Calculated properties

LDA (CP2K, unrelaxed, basis: double-ζ polarised) run on a (11-23) grain boundary in Ru, second form finished: specific resistance = 0.7184 fΩ m²